First-principles data

We ran hybrid DFT (HSE06) on a single Ge vacancy in the near-interface region of GeO2 on (001)-oriented Ge (2.1 Å into the Ge from interface 1, at a site bonded to 4 Ge) (remark: one site in one model; the defect moves or rebonds away from this site; includes a wider rearrangement of the stack; not converged with the cell's size; this method missed its lab check) and found that its -1/-2 CTL referenced to the VBM of amorphous GeO2 is 4.00 eV and its (-1/-2) charge transition level below the CBM of amorphous GeO2 is 1.19 eV.